DFT results

We ran r²SCAN+rVV10 on GaN (wurtzite), Lu content 33.3% of cation sites ((0001) film at +2% biaxial strain, one quasi-random Ga32Lu16N48 cell, uniform polarization reversal through the layered hexagonal structure) (remark: this method missed its lab check; real films switch at far lower fields) and found that its intrinsic Ec from the steepest slope of the path (forward) is 22.1 MV/cm and its Ec,int from the path's maximum slope, backward direction is 22.1 MV/cm.